DFT results

At the rev-vdW-DF2//r²SCAN+rVV10 level, an inhibitor layer of hexafluoroacetylacetone (enol) (bound by Hhfac → C5HO2F6* + ½ H2) on bare Ru(0001) slab (1.57 nm² surface unit cell) (remark: r2SCAN+rVV10 missed its lab check on layers' densities and losses) shows a saturation coverage, until sites run out or further molecules gain over 2.0 eV less than the first of 2.5 molecules per nm².